DFT results

[r2SCAN meta-GGA] AsCa6Ni2 (space group P-3m1, No. 164): energy of formation = -0.34 eV/atom
[r²SCAN+U] CoNi3O4 (space group I4/mmm, No. 139): energy of formation = -1.23 eV/atom
[r2SCAN meta-GGA] Nd2UO6 (space group P-3m1): energy of formation = -3.64 eV/atom
[r²SCAN+rVV10] Mo3Nb4Pd (space group Im-3m, No. 229): energy of formation = -0.14 eV/atom
[r²SCAN+rVV10] CuHfS5Ta (space group P21/m, No. 11): energy of formation = -1.21 eV/atom
[r2SCAN meta-GGA] NaW3O9 (space group P-3m1): energy of formation = -2.33 eV/atom
[r2SCAN meta-GGA] SrHg2Sn2 (space group I4/mmm): energy of formation = -0.33 eV/atom
[r2SCAN meta-GGA] Ca2MgTl3 (space group P-3m1, No. 164): energy of formation = -0.38 eV/atom
[r2SCAN meta-GGA] CuRb2S4Ta (space group Fddd, No. 70): energy of formation = -1.28 eV/atom
[r2SCAN meta-GGA] LuMgF5 (space group P212121): energy of formation = -4.07 eV/atom
[r²SCAN+rVV10] Sn3Se2S4 (space group P-3m1): energy of formation = -0.49 eV/atom
[rev-vdW-DF2] IMoSeTe3 (space group P-1, No. 2): energy of formation = -0.21 eV/atom
[r²SCAN+rVV10] Ca2CuP3Zn2 (space group P63/mmc, No. 194): energy of formation = -0.91 eV/atom
[r2SCAN meta-GGA] fcc H2Y: energy of formation = -0.80 eV/atom; vs measured: formation enthalpy = -226 kJ/mol
[r2SCAN meta-GGA] As3Lu2O12Rb3 (space group C2/c, No. 15): energy of formation = -2.29 eV/atom
[r²SCAN+rVV10] Mn2As2O7 (space group C2/m): energy of formation = -1.68 eV/atom
[r²SCAN+D4] AlHTe2 (space group Pm, No. 6): energy of formation = -0.25 eV/atom
[r2SCAN meta-GGA] Mg2SnO4 (space group Cmmm): energy of formation = -2.39 eV/atom
[r²SCAN+rVV10] O4SeTl2 (space group Pnma, No. 62): energy of formation = -0.93 eV/atom; vs measured: formation enthalpy = -151 kcal/mol (298 K)
[GGA-PBEsol] BHg3O3 (space group R-3, No. 148): energy of formation = -1.00 eV/atom
[r2SCAN meta-GGA] Ba3H2Ni4P4 (space group P4/mmm, No. 123): energy of formation = -0.80 eV/atom
[r2SCAN meta-GGA] HfN3Zr2 (space group Immm, No. 71): energy of formation = -1.92 eV/atom
[r2SCAN meta-GGA] B2 YbZn (space group Pm-3m, No. 221): energy of formation = -0.37 eV/atom
[r²SCAN+rVV10] Rb2HfI6 (space group I4/m): energy of formation = -1.39 eV/atom
[GGA-PBE] Au3GeK (space group P4mm, No. 99): energy of formation = -0.24 eV/atom
[r2SCAN meta-GGA] AlO4Sb (space group I41md, No. 109): energy of formation = -2.31 eV/atom
[GGA-PBEsol] IrTcTi2 (space group Fm-3m, No. 225): energy of formation = -0.84 eV/atom
[r2SCAN meta-GGA] elpasolite Br6Cs2LaLi (space group Fm-3m, No. 225): energy of formation = -2.11 eV/atom
[r2SCAN meta-GGA] Ag2Si2Sr (space group I4/mmm, No. 139): energy of formation = -0.31 eV/atom
[r2SCAN meta-GGA] MgPPd (space group P-62m, No. 189): energy of formation = -0.66 eV/atom
[r²SCAN+rVV10] AgBiBr4 (space group P2/c): energy of formation = -0.67 eV/atom
[r2SCAN meta-GGA] FO3SnTa (space group Pna21, No. 33): energy of formation = -2.66 eV/atom